First-principles data

1. Na3AgSn2(OH)2F10 (P1), (1-10) surface: DFT-r2SCAN surface energy 0.30 J m-2
2. Sc3PtC4 (#71), (114) slab: DFT-r2SCAN surface energy 1.66 J m-2
3. FeTh2N4 (#139), (101) slab: DFT-PBEsol surface energy 1.53 J m-2
4. IrAlSi (#62), (101) slab: DFT-r2SCAN surface energy 1.00 J m-2